Simulation summary

hydroxylated α-cristobalite SiO2(101) (single silanols, 4.9 OH/nm²), reaction O-SiHCl2* + N2O → O-SiCl2(OH)* + N2 (oxidant's insertion; following O-H* + SiHCl3 → O-SiHCl2* + HCl; the grafted Si is bonded to one O of the surface), 1.63 nm² cell | r²SCAN+rVV10 | calculated gap of the thin slab with its surface states (before the step): 6.71 eV | calculated gap of the thin slab with its surface states (at the transition state): 3.19 eV
Si(001)-(2×1):H, reaction Ga(CH3)3(g) + H* → Ga(CH3)2* + CH4(g) (exchange with a surface group; the two bonds swap partners) at a surface Ge atom next to Si, 2.36 nm² cell | HSE06-D3(BJ)//r²SCAN+rVV10 (remark: its k-points omit Γ, so the gap may be too wide) | calculated gap of the thin slab with its surface states (before the step): 2.42 eV | highest occupied level of the slab (before the step, relative to vacuum): -5.61 eV | lowest unoccupied level of the slab (before the step, relative to vacuum): -3.20 eV | calculated gap of the thin slab with its surface states (at the transition state): 2.40 eV | calculated gap of the thin slab with its surface states (after the step, with any gaseous product gone): 2.41 eV | highest occupied level of the slab (after the step, with any gaseous product gone, relative to vacuum): -5.44 eV
H-terminated Ge(111) (one H per surface Ge atom), etch step (*Ge)GeHF2 + HF(g) + H2O(g) → *GeH + GeHF3(g) + H2O(g) (HF breaking the last Ge-Ge back bond, with H2O as the proton's relay), 1.25 nm² cell | HSE06-D3(BJ)//r²SCAN+rVV10 (remark: its k-points omit Γ, so the gap may be too wide) | calculated gap of the thin slab with its surface states (before the step): 1.82 eV | highest occupied level of the slab (before the step, relative to vacuum): -5.27 eV | lowest unoccupied level of the slab (before the step, relative to vacuum): -3.45 eV | calculated gap of the thin slab with its surface states (at the transition state): 1.83 eV | calculated gap of the thin slab with its surface states (after the step, with any gaseous product gone): 1.82 eV | highest occupied level of the slab (after the step, with any gaseous product gone, relative to vacuum): -4.87 eV
otherwise clean Si(001)-2×1, reaction AlCl2* → AlCl* + Cl* (decomposition of an adsorbed fragment; the group's Cl moves to a surface Si atom that is three or more bonds from its site) at neighbouring atoms of two dimers in one row (Si-AlCl2 and Si-Cl), 2.36 nm² cell | HSE06-D3(BJ)//r²SCAN+rVV10 (remark: its k-points omit Γ, so the gap may be too wide; the surface rearranged as it relaxed) | calculated gap of the thin slab with its surface states (before the step): 0.91 eV | highest occupied level of the slab (before the step, relative to vacuum): -5.75 eV | lowest unoccupied level of the slab (before the step, relative to vacuum): -4.83 eV | calculated gap of the thin slab with its surface states (at the transition state): 1.02 eV | calculated gap of the thin slab with its surface states (with the products adsorbed): 1.03 eV